Calculated properties

Formula  System  Method  Net spin on all the Al atoms [electrons]  Net spin on all the C atoms [electrons]  Net spin on all the O atoms [electrons]
sapphire (alumina)  carbon dopant on an oxygen site adjacent to a carbon dopant on an oxygen site, -1 charge state, S = 1/2, symmetry close to C1  r2SCAN on HSE06 geometries  0.17  0.70  0.13